| Crystal | Symmetry | System | Method | Remark | Result | experimental value |
|---|---|---|---|---|---|---|
| orthorhombic Ga<sub>3</sub>As<sub>2</sub>Sb(010) surface | Imm2, no. 44 | 12.5 Å film | HSE06+D3(BJ) | - | calculated band gap E<sub>g</sub> 1.2 eV | - |
| monoclinic BiSb<sub>3</sub>Se<sub>2</sub>Te<sub>4</sub> | Pm, no. 6 | two-dimensional structure, 2 layers | PBE+D3(BJ) | - | average nearest-neighbour interatomic distance 2.946 Å; separation of the outermost nuclei along the surface normal 17.18 Å; mean interlayer distance 9.845 Å | - |
| TaWMoS<sub>6</sub> | - | two-dimensional structure | PBEsol | - | lattice parameter along the a axis 3.212 Å; length of lattice vector b 16.68 Å; separation of the outermost nuclei along the surface normal 3.119 Å | - |
| rhombohedral GaS | R-3m, no. 166 | two-dimensional structure, 4 layers | r2SCAN+rVV10 | - | E<sub>vac</sub> − E<sub>VBM</sub> 5.9 eV | GaS (P63/mmc): ionisation energy = 6.5 eV |
| orthorhombic GaAl<sub>5</sub>As<sub>6</sub> | Pmm2, no. 25 | neutral As-site vacancy (site 1 of 4), 24-atom cell | rSCAN | doubtful: the moment doesn't fit the electron count, so bands are partly filled on this k-mesh | net spin magnetic moment per cell 0.889 Bohr magnetons; highest spin moment of any atom 0.083 Bohr magnetons | - |
| orthorhombic K<sub>2</sub>BiSbF<sub>12</sub> | Cmmm, no. 65 | - | PBEsol | - | alloy formation enthalpy from the P42/mcm parent compounds KBiF<sub>6</sub> and KSbF<sub>6</sub> 0.064 meV/atom | - |
| TiNbO4 | Cmmm | (100) surface, 9.9 Å film | PBEsol | - | work function 4.8 eV | - |
| rhombohedral Al<sub>2</sub>O<sub>3</sub> | R3m, no. 160 | - | PBEsol | - | static ε<sub>r</sub> 13 | Al2O3 (R-3c): static permittivity = 9.4 (96% alumina ceramic) |
| B2 IrAl(110) surface | - | 10.6 Å film | LDA | - | work function 5.3 eV | - |
| orthorhombic ThReB<sub>4</sub> | Cmmm, no. 65 | - | PET-MAD-S 1.6 (machine-learned potential) | - | enthalpy of formation -0.6 eV atom⁻¹ | - |
| SiSn | Ama2 | - | PBEsol | - | density of states N(E) averaged over approximately E<sub>F</sub> ± 0.4 eV 0.386 states/eV per atom | - |
| MnP-type PdSi | Pnma | Zn substituting for Si, 1 in 16 | PBE | - | lattice parameter along the a axis 5.667 Å; length of lattice vector b 3.398 Å; unit cell dimension c 6.252 Å; doped-site bond distance d<sub>avg</sub>, averaged over the 8 nearest neighbours 2.650 Å; relative change in volume per atom 0.015 % | - |
| orthorhombic BiSbSe<sub>3</sub> | Pnma, no. 62 | - | WC | doubtful: it includes the strain energy of another functional's geometry | enthalpy of formation -0.3 eV atom⁻¹ | - |
| HfOs | Pm-3m | (110) surface, 6.8 Å film | PBE | - | work function 4.5 eV | - |
| rhombohedral CdScInO<sub>4</sub>(11-20) surface | R3m, no. 160 | 5.2 Å film | r2SCAN | - | electron affinity χ 3.7 eV | - |
| LuZrAu4 | C2/m | (100) surface, 8.9 Å film | r2SCAN | - | calculated band gap E<sub>g</sub> 0.0 eV | - |
| monoclinic Ag<sub>2</sub>CuSn | P2<sub>1</sub>/m, no. 11 | - | PBEsol | - | density of states N(E) averaged over approximately E<sub>F</sub> ± 0.2 eV 0.247 states/eV per atom | - |
| tetragonal MoB(110) surface | I4<sub>1</sub>/amd, no. 141 | 6.6 Å film | PBE | - | average nearest-neighbour interatomic distance 2.008 Å; vertical distance between the film's topmost and bottommost nuclei 5.369 Å; smallest interatomic separation 1.764 Å | - |
| rhombohedral AsSbSTe<sub>2</sub> | R3m, no. 160 | two-dimensional structure, 1 layer | PBE0@PBE | - | calculated minimum vertical band gap 1.851 eV | - |
| Si<sub>2</sub>N<sub>2</sub>O | - | film, in (110) orientation,, about 9 Å thick | HSE06@PBE | - | calculated minimum vertical band gap 5.372 eV | - |
| 4H-SiC | - | neutral interstitial Si, 32-atom cell | GFN1-xTB (tight binding) | - | calculated electronic gap between occupied and empty levels 0.000 eV | - |
| tetragonal CuSnO<sub>2</sub> | P4mm, no. 99 | two-dimensional structure, 2 layers | PBE+D3(BJ) | - | work function 5.1 eV | - |
| LiAlO2 | P41212 | (001) surface, 4.7 Å film | PW91 | doubtful: it includes the strain energy of another functional's geometry | surface formation energy 1.6 J/m2 | - |
| Hf<sub>2</sub>ZrS<sub>6</sub> | - | neutral S-site vacancy (next to 3 Hf) in a sheet, 27-atom cell | PBE | - | separation of the outermost nuclei along the surface normal 3.113 Å; average outward displacement of the defect's nearest neighbors 0.339 Å; maximum host-atom displacement 0.342 Å | - |